We ran r2SCAN on ScBiSbInO6 [R3, No. 146] (at 8 GPa) and found that its cell length a is 5.742 Å, its lattice constant c is 13.82 Å, its volumetric mass density is 7.406 g/cm3, its mean nearest-neighbour distance is 2.073 Å, its smallest first-neighbour distance of indium is 2.094 Å and its first-shell In bond distance (max.) is 2.195 Å.